{"compound": "thermal Mo ALD on Mo(111) using sequential pulses of CpMo(CO)2(NO), O2 and H2", "system": "doses: 10 Pa for 2 s then 100 Pa for 10 s then 100 Pa for 10 s, with 5 s purges", "method": "a mean-field microkinetic model on optB88-vdW//rev-vdW-DF2 (worse than guessing on published processes)", "remark": "this model missed its lab check; the precursor already loosens a ligand as it lands; the model has no sink for the precursor's carbon, so any that stays limits growth; saturation is unsure, as dense layers rebuild the surface; self-limited growth", "net number of Mo atoms deposited per unit area per cycle at 400 °C [atoms/nm²]": 4.8}
{"compound": "thermally activated ALD of MoSi2 on the silicon-terminated (10-11) plane of its hexagonal form, dosing MoCl4 and then Si2H6", "system": "doses: 10 Pa for 2 s then 100 Pa for 10 s, with 5 s purges", "method": "a mean-field microkinetic model on rev-vdW-DF2 (worse than guessing on published processes)", "remark": "this model missed its lab check; some by-products' volatility is assumed; saturation is unsure, as dense layers rebuild the surface; no growth of MoSi2; that may be false, as this functional puts deposition too far uphill; not yet steady", "net number of Mo atoms deposited per unit area per cycle at 100 °C [atoms/nm²]": 0.00, "net number of Si atoms deposited per unit area per cycle at 100 °C [atoms/nm²]": 0.026}